{"formula": "tetragonal Ni2Au2In", "sg": "P4/mbm, No. 127", "xc": "r2SCAN", "plasma energy [eV]": 3.91, "RMS Fermi velocity [×10⁵ m/s]": 4.56, "electrical resistivity times electron MFP [×10⁻¹⁶ Ω m²]": 16.6, "plasma frequency along the direction where it is lowest [eV]": 3.74, "largest intraband plasma frequency [eV]": 4.23, "ρλ product along the best axis [×10⁻¹⁶ Ω m²]": 15.2}
{"formula": "tetragonal CaPdPtGa2", "sg": "I-4m2, No. 119", "xc": "r2SCAN", "plasma energy [eV]": 4.68, "RMS Fermi velocity [×10⁵ m/s]": 5.70, "electrical resistivity times electron MFP [×10⁻¹⁶ Ω m²]": 14.4, "plasma frequency along the direction where it is lowest [eV]": 4.42, "largest intraband plasma frequency [eV]": 5.15, "ρλ product along the best axis [×10⁻¹⁶ Ω m²]": 14.0}
{"formula": "tetragonal Nb2Ga", "sg": "P42/mnm, No. 136", "xc": "r2SCAN", "plasma energy [eV]": 2.21, "RMS Fermi velocity [×10⁵ m/s]": 2.18, "electrical resistivity times electron MFP [×10⁻¹⁶ Ω m²]": 24.8, "plasma frequency along the direction where it is lowest [eV]": 2.17, "largest intraband plasma frequency [eV]": 2.28, "ρλ product along the best axis [×10⁻¹⁶ Ω m²]": 24.7}
{"formula": "V4Zn", "sg": "I4/mmm", "xc": "r2SCAN", "plasma energy [eV]": 3.45, "RMS Fermi velocity [×10⁵ m/s]": 2.52, "electrical resistivity times electron MFP [×10⁻¹⁶ Ω m²]": 11.1, "plasma frequency along the direction where it is lowest [eV]": 2.23, "largest intraband plasma frequency [eV]": 3.92, "ρλ product along the best axis [×10⁻¹⁶ Ω m²]": 8.60}
{"formula": "hexagonal Y3Rh9Sn3B2", "sg": "P-62m, No. 189", "xc": "r2SCAN", "plasma energy [eV]": 3.12, "RMS Fermi velocity [×10⁵ m/s]": 4.44, "electrical resistivity times electron MFP [×10⁻¹⁶ Ω m²]": 23.5, "plasma frequency along the direction where it is lowest [eV]": 2.32, "largest intraband plasma frequency [eV]": 4.29, "ρλ product along the best axis [×10⁻¹⁶ Ω m²]": 12.3}
{"formula": "orthorhombic Ti2Ni2Sn", "sg": "Cmmm, No. 65", "xc": "r2SCAN", "plasma energy [eV]": 3.90, "RMS Fermi velocity [×10⁵ m/s]": 4.04, "electrical resistivity times electron MFP [×10⁻¹⁶ Ω m²]": 13.6, "plasma frequency along the direction where it is lowest [eV]": 2.28, "largest intraband plasma frequency [eV]": 5.42, "ρλ product along the best axis [×10⁻¹⁶ Ω m²]": 7.46}
{"formula": "orthorhombic Y2CoS", "sg": "Cmcm, No. 63", "xc": "r2SCAN", "plasma energy [eV]": 2.42, "RMS Fermi velocity [×10⁵ m/s]": 4.02, "electrical resistivity times electron MFP [×10⁻¹⁶ Ω m²]": 37.1, "plasma frequency along the direction where it is lowest [eV]": 0.83, "largest intraband plasma frequency [eV]": 3.26, "ρλ product along the best axis [×10⁻¹⁶ Ω m²]": 21.3}
{"formula": "monoclinic Co3Te4", "sg": "C2/m, No. 12", "xc": "r2SCAN", "plasma energy [eV]": 2.24, "RMS Fermi velocity [×10⁵ m/s]": 3.44, "electrical resistivity times electron MFP [×10⁻¹⁶ Ω m²]": 35.0, "plasma frequency along the direction where it is lowest [eV]": 1.46, "largest intraband plasma frequency [eV]": 2.99, "ρλ product along the best axis [×10⁻¹⁶ Ω m²]": 20.2}
{"formula": "tetragonal Sc3In2Ga", "sg": "P4/mmm, No. 123", "xc": "r2SCAN", "plasma energy [eV]": 3.60, "RMS Fermi velocity [×10⁵ m/s]": 4.25, "electrical resistivity times electron MFP [×10⁻¹⁶ Ω m²]": 18.0, "plasma frequency along the direction where it is lowest [eV]": 3.20, "largest intraband plasma frequency [eV]": 3.78, "ρλ product along the best axis [×10⁻¹⁶ Ω m²]": 15.4}
{"formula": "CaMg2Ni2", "sg": "I4/mmm", "xc": "r2SCAN", "plasma energy [eV]": 4.55, "RMS Fermi velocity [×10⁵ m/s]": 5.55, "electrical resistivity times electron MFP [×10⁻¹⁶ Ω m²]": 14.0, "plasma frequency along the direction where it is lowest [eV]": 4.14, "largest intraband plasma frequency [eV]": 5.29, "ρλ product along the best axis [×10⁻¹⁶ Ω m²]": 9.74}
{"formula": "rhombohedral CaAg4In2", "sg": "R-3m, No. 166", "xc": "r2SCAN", "plasma energy [eV]": 5.68, "RMS Fermi velocity [×10⁵ m/s]": 8.89, "electrical resistivity times electron MFP [×10⁻¹⁶ Ω m²]": 14.2, "plasma frequency along the direction where it is lowest [eV]": 4.75, "largest intraband plasma frequency [eV]": 6.10, "ρλ product along the best axis [×10⁻¹⁶ Ω m²]": 13.1}
{"formula": "orthorhombic Zr3Cu2Zn", "sg": "Cmmm, No. 65", "xc": "r2SCAN", "plasma energy [eV]": 3.07, "RMS Fermi velocity [×10⁵ m/s]": 3.18, "electrical resistivity times electron MFP [×10⁻¹⁶ Ω m²]": 18.7, "plasma frequency along the direction where it is lowest [eV]": 2.94, "largest intraband plasma frequency [eV]": 3.15, "ρλ product along the best axis [×10⁻¹⁶ Ω m²]": 17.6}
{"formula": "monoclinic Mo2CoPt8", "sg": "C2/m, No. 12", "xc": "r2SCAN", "plasma energy [eV]": 3.62, "RMS Fermi velocity [×10⁵ m/s]": 3.01, "electrical resistivity times electron MFP [×10⁻¹⁶ Ω m²]": 12.5, "plasma frequency along the direction where it is lowest [eV]": 3.07, "largest intraband plasma frequency [eV]": 4.04, "ρλ product along the best axis [×10⁻¹⁶ Ω m²]": 10.4}
{"formula": "tetragonal SrLa2Ag3", "sg": "P4/mmm, No. 123", "xc": "r2SCAN", "plasma energy [eV]": 4.23, "RMS Fermi velocity [×10⁵ m/s]": 5.04, "electrical resistivity times electron MFP [×10⁻¹⁶ Ω m²]": 14.4, "plasma frequency along the direction where it is lowest [eV]": 3.56, "largest intraband plasma frequency [eV]": 4.53, "ρλ product along the best axis [×10⁻¹⁶ Ω m²]": 12.8}
{"formula": "tetragonal Ba2Ag3ZnSb4", "sg": "P-4m2, No. 115", "xc": "r²SCAN+rVV10", "plasma energy [eV]": 4.25, "RMS Fermi velocity [×10⁵ m/s]": 10.6, "electrical resistivity times electron MFP [×10⁻¹⁶ Ω m²]": 32.6, "plasma frequency along the direction where it is lowest [eV]": 0.61, "largest intraband plasma frequency [eV]": 5.19, "ρλ product along the best axis [×10⁻¹⁶ Ω m²]": 22.2}
{"formula": "trigonal Nb3Fe8In", "sg": "P3m1, No. 156", "xc": "r2SCAN", "plasma energy [eV]": 1.93, "RMS Fermi velocity [×10⁵ m/s]": 1.57, "electrical resistivity times electron MFP [×10⁻¹⁶ Ω m²]": 22.9, "plasma frequency along the direction where it is lowest [eV]": 1.90, "largest intraband plasma frequency [eV]": 1.98, "ρλ product along the best axis [×10⁻¹⁶ Ω m²]": 21.4}
{"formula": "LaRhH2", "sg": "P4/mmm", "xc": "r2SCAN", "plasma energy [eV]": 5.54, "RMS Fermi velocity [×10⁵ m/s]": 6.57, "electrical resistivity times electron MFP [×10⁻¹⁶ Ω m²]": 11.0, "plasma frequency along the direction where it is lowest [eV]": 4.02, "largest intraband plasma frequency [eV]": 6.16, "ρλ product along the best axis [×10⁻¹⁶ Ω m²]": 9.33}
{"formula": "monoclinic Y3Te2S", "sg": "C2/m, No. 12", "xc": "r²SCAN+rVV10", "plasma energy [eV]": 2.68, "RMS Fermi velocity [×10⁵ m/s]": 4.47, "electrical resistivity times electron MFP [×10⁻¹⁶ Ω m²]": 33.2, "plasma frequency along the direction where it is lowest [eV]": 1.56, "largest intraband plasma frequency [eV]": 3.20, "ρλ product along the best axis [×10⁻¹⁶ Ω m²]": 24.5}
{"formula": "tetragonal Ni5SnAs", "sg": "P4/mmm, No. 123", "xc": "r2SCAN", "plasma energy [eV]": 3.78, "RMS Fermi velocity [×10⁵ m/s]": 3.01, "electrical resistivity times electron MFP [×10⁻¹⁶ Ω m²]": 12.1, "plasma frequency along the direction where it is lowest [eV]": 3.68, "largest intraband plasma frequency [eV]": 3.97, "ρλ product along the best axis [×10⁻¹⁶ Ω m²]": 12.0}
{"formula": "cubic TiMn2Co", "sg": "F-43m, No. 216", "xc": "r2SCAN", "plasma energy [eV]": 2.65, "RMS Fermi velocity [×10⁵ m/s]": 2.88, "electrical resistivity times electron MFP [×10⁻¹⁶ Ω m²]": 20.3, "transport spin polarisation [%]": -100}
{"formula": "orthorhombic Ni6ZnP3", "sg": "Cmc21, No. 36", "xc": "r2SCAN", "plasma energy [eV]": 2.53, "RMS Fermi velocity [×10⁵ m/s]": 2.80, "electrical resistivity times electron MFP [×10⁻¹⁶ Ω m²]": 23.5, "plasma frequency along the direction where it is lowest [eV]": 1.71, "largest intraband plasma frequency [eV]": 3.42, "ρλ product along the best axis [×10⁻¹⁶ Ω m²]": 13.5}
{"formula": "La4SiAs2S", "sg": "P2/m", "xc": "r²SCAN+rVV10", "plasma energy [eV]": 1.61, "RMS Fermi velocity [×10⁵ m/s]": 4.87, "electrical resistivity times electron MFP [×10⁻¹⁶ Ω m²]": 95.3, "plasma frequency along the direction where it is lowest [eV]": 1.40, "largest intraband plasma frequency [eV]": 1.79, "ρλ product along the best axis [×10⁻¹⁶ Ω m²]": 75.7}
{"formula": "MnRu2", "sg": "Cm", "xc": "r2SCAN", "plasma energy [eV]": 3.45, "RMS Fermi velocity [×10⁵ m/s]": 2.95, "electrical resistivity times electron MFP [×10⁻¹⁶ Ω m²]": 13.4, "plasma frequency along the direction where it is lowest [eV]": 2.58, "largest intraband plasma frequency [eV]": 4.24, "ρλ product along the best axis [×10⁻¹⁶ Ω m²]": 9.36}
{"formula": "trigonal SrAgAu2Ga2", "sg": "P-3m1, No. 164", "xc": "r2SCAN", "plasma energy [eV]": 5.87, "RMS Fermi velocity [×10⁵ m/s]": 8.75, "electrical resistivity times electron MFP [×10⁻¹⁶ Ω m²]": 13.5, "plasma frequency along the direction where it is lowest [eV]": 3.00, "largest intraband plasma frequency [eV]": 6.87, "ρλ product along the best axis [×10⁻¹⁶ Ω m²]": 10.4}